Simulation summary

Crystal; System; Theory; Remark; per-cell infrared absorption intensity for light polarized normal to the surface [km/mol]
(110)-oriented silicon with hydrogen surface termination outside the reaction site; "band of the rock of CH3 bonded to Si (mixed with the wag of SiH2 bonded to C and Si; the higher in wavenumber of 2 such; 2 modes per cell) at the reacting site before the step SiH2CH3* → SiH* + CH4(g) (at two bonded surface atoms (Si-SiH2CH3 and Si-H)), simulation cell of 1.3 nm²"; r2SCAN+rVV10; "not checked against measurements; this method's intensities are noisy on Si and Ge, and weak ones by twofold or more"; 100
(0001)-oriented β-Si3N4 with 6.0 NH2 and 6.0 NH surface species per nm²; "band of the symmetric N-H stretch of weakly hydrogen-bonded NH2 bonded to Si (one mode per cell) at the reacting site after the step N-MoCl4* + NH3 → N-MoCl3(NH2)* + HCl (earlier: MoCl5 binds at N-H and loses Cl as HCl; one surface proton had also moved), simulation cell of 1.5 nm²"; r2SCAN+rVV10; "not checked against measurements; the product may have lower forms"; 6.8